{"compound": "platinum indium phosphide Pt5InP", "space_group": "P4/mmm, no. 123", "method": "r2SCAN meta-GGA", "⟨V_Bader⟩(Pt) [Å³]": 17.3, "⟨V_Bader⟩(In) [Å³]": 12.8, "⟨V_Bader⟩(P) [Å³]": 10.8}
{"compound": "Ga4HCl6", "space_group": "Pmn21, no. 31", "method": "r²SCAN+rVV10", "⟨V_Bader⟩(Ga) [Å³]": 18.4, "⟨V_Bader⟩(H) [Å³]": 8.6, "⟨V_Bader⟩(Cl) [Å³]": 29.5}